Simulation summary

Q: What does GGA-PBE give for trigonal Gd2MnCl in P3m1?
A: The magnetic moment is 1.93 μB/atom.

Q: What does r2SCAN+U+rVV10 give for orthorhombic CoIBr in I212121?
A: The magnetic moment is 0.00 μB/atom.

Q: What does r²SCAN give for NpSi2 in I41/amd?
A: The magnetic moment is 0.00 μB/atom.

Q: What does r²SCAN give for tetragonal Zr2AlGe2 in P4/mbm?
A: The magnetic moment is 0.00 μB/atom.

Task: estimate the r²SCAN result for hexagonal Hf9Re4Se in P63/mmc.
Answer: magnetic moment 0.00 μB/atom

Task: estimate the GGA-PBE result for tetragonal TbIrAl4Si2 in P4/mmm (remark: 4f moments left out).
Answer: magnetic moment 0.00 μB/atom

Q: What does r²SCAN give for rhombohedral Cu3AsS3 in R3c?
A: The magnetic moment is 0.00 μB/atom.

Task: estimate the r2SCAN+rVV10 result for hexagonal SnSeS in P63mc.
Answer: magnetic moment 0.00 μB/atom

Task: estimate the r2SCANh result for Ruddlesden-Popper strontium orthotitanate.
Answer: magnetic moment 0.00 μB/atom

Task: estimate the GGA-PBE result for Be4TeO7 in F-43m.
Answer: magnetic moment 0.00 μB/atom

Task: estimate the r²SCAN result for monoclinic bismuth orthoborate (BiBO3) in Cc.
Answer: magnetic moment 0.00 μB/atom

Task: estimate the r2SCAN+rVV10 result for monoclinic Na4CrO2F3 in P21/m.
Answer: magnetic moment 0.00 μB/atom